Calculated properties

Formula  Space group  Theory  Remark  Result
RuI2F2  #65  r²SCAN  -  density 5.22 g/cm^3; E_compound − E_competing phases -39 meV/atom; E_coh per atom 3.18 eV per atom
AgGdCuI5  #9  r²SCAN  the magnetic order is undecided  magnetic moment per atom 0.88 μB/atom
Ba2Fe2O5  #5  r²SCAN  -  atomic volume 16.1 Å³ per atom
Li3AgO2  #45  TASK  -  TASK-calculated energy separation between the lowest direct gap and the fundamental gap 0.27 eV
KAgSc2Se4  #74  r²SCAN  -  atomic volume 23.8 Å³ per atom
KLaTe2  #166  r²SCAN  -  density 4.58 g/cm^3; E_compound − E_competing phases -128 meV/atom; E_coh per atom 4.10 eV per atom
CuPt3O6  #65  HSE06+D3  -  largest atomic magnetic moment 0.78 μ_B; magnetisation μ0M 0.11 T; energy by which FM order is favored over the best competing order -1 meV per magnetic atom
Ti2PbBi  #187  r²SCAN  -  density 9.04 g/cm^3; E_coh per atom 3.81 eV per atom; DOS at EF 0.72 per eV per atom